Formula, Space group, Case, Method, Result
TiGa7 intermetallic, "Fm-3m, no. 225", -, MS-B86bl, computed band gap 0.0 eV
Cs3Fe2NiF9, C2, -, PBE+U, total magnetic moment per atom 0.1 μ_B/atom
Rb2Pt4SeS5, "Cm, no. 8", -, DFT-HSE06, a 12.43 angstrom; lattice parameter b 7.092 angstrom; lattice constant c 8.102 angstrom; volumetric mass density 6.570 g/cm³; mean nearest-neighbour (NN) spacing 2.534 angstrom; β (conventional cell) 122.6 °
Sr2MgGa3, Cm, -, DFT-HSE06, heat of formation -0.4 eV atom⁻¹
CaAsO3, "R-3, no. 148", -, HSE06+BSE, optical reflectivity at a wavelength of 589 nm 21.40 %; optical constant n at 589 nm 2.721
MoIrNi intermetallic, "P21/m, no. 11", -, HSEsol, density of states within about 0.2 eV of the Fermi energy 0.536 states/eV per atom
HfRh4In2Si (hafnium rhodium indium silicide), "P4/mmm, no. 123", -2% (001) biaxial strain, DFT-HSE06, computed band gap 0.0 eV
PtMoTe4, C2/m, -, r2SCAN+rVV10, average distance from the Te site to its 3 nearest neighbors 2.717 angstrom
Cu4Sb4Se3STe4, "Pm, no. 6", -1% (001) biaxial strain, MACE-MPA-0+D3(BJ) (machine-learned potential), strain energy 1.076 meV atom⁻¹; average in-plane stress (σ_xx + σ_yy)/2 (tensile > 0) -0.706 GPa
CaSc2O4 (calcium scandium oxide), "Pnma, no. 62", P = 10 GPa, DFT-PBEsol, computed band gap 3.4 eV
Ti5Ga2 intermetallic, "C2/m, no. 12", -, DFT-r2SCAN, density of states within about 0.2 eV of the Fermi energy 0.813 states/eV per atom
Sc4RuCo2Zn intermetallic, "R-3m, no. 166", -, MACE-MPA-0 (machine-learned potential), heat of formation -0.4 eV atom⁻¹